Task: estimate the DD-PBE0 on HSE06 geometries result for a defect pair of O at a substitutional site and S at a substitutional site in diamond (carbon) (charge +1, spin 1/2, about Cs symmetry, nucleus: C with 4 C at 1.50 to 1.56 Å, 1.5 Å from the atom with the most spin).
Answer: ¹³C Fermi contact term a -15.9 MHz, dipolar part of the ¹³C hyperfine interaction, (A∥ − A_iso)/2 0.84 MHz and net spin within the atom's Voronoi cell -0.007 electrons

Task: estimate the hybrid DFT (HSE06) result for a defect pair of substitutional Al on the Si site and substitutional Al on the Si site in 4H-silicon carbide (4H polytype, charge 0, spin 1, on the quasi-cubic site of Si and the quasi-cubic site of Si, about Cs symmetry, nucleus: C with 3 Si at 1.85 to 1.86 Å and 1 Al at 2.00 Å, 3.15 Å from the atom with the most spin, mean of 2 alike) (remark: the ground state is unsure; probably depends on the cell's size).
Answer: ¹³C Fermi contact term a 7.87 MHz, dipolar part of the ¹³C hyperfine interaction, (A∥ − A_iso)/2 6.15 MHz, net spin within the atom's Voronoi cell 0.146 electrons, local s-channel spin population (PAW-sphere projection) 0.005 electrons and p-projected spin magnetization within the atom's PAW sphere 0.086 electrons